Simulation summary

triclinic C14H14Cl2N2OZn in #2, at 1 GPa by r²SCAN+D3(BJ) => maximum first-shell bond length around oxygen 1.438 Å, dilatation ΔV/V -6.624 %
orthorhombic ZnMgPI in #25 by r2SCAN meta-GGA => enthalpy of formation -0.7 eV atom⁻¹
cubic molybdenum(IV) oxide in #205 by SCAN+rVV10 => density of electronic states g(E) within roughly 0.4 eV on either side of the Fermi level 0.226 states/eV per atom, degree of spin polarisation around EF 97.35 %, max. atomic spin moment ms 1.884 Bohr magnetons
Mo2AsP in Pmm2 by OFR2 => V/N 15 Å3/atom
orthorhombic Cr3Sr2O5 in #65 by PET-OMat-S (machine-learned potential) => K0 94 GPa
monoclinic ZnSn2MgTe4 in #10 by r2SCAN meta-GGA => enthalpy of formation -0.4 eV atom⁻¹
SrMnP in P4/nmm, at 1.5 GPa by r2SCAN meta-GGA => calculated energy gap 0.0 eV
trigonal HfLi2Br6 in #162 by LDA+SOC (remark: doubtful) => electron effective mass 2.94 m_0
orthorhombic Zr2HfN in #36 by r2SCAN meta-GGA => density of electronic states g(E) within roughly 0.2 eV on either side of the Fermi level 0.602 states/eV per atom
hexagonal Ag2Sr in #191 by PBEsol+SOC => density of electronic states g(E) within roughly 0.2 eV on either side of the Fermi level 0.380 states/eV per atom, avg. Fermi velocity vF 7.308 10⁵ m/s
Pb2MgSeTe2 in I4/mmm by PET-OMat-S (machine-learned potential) => V/N 32 Å3/atom
monoclinic Nb2PdS6 in #12 by vdW-DF2 => V/N 22 Å3/atom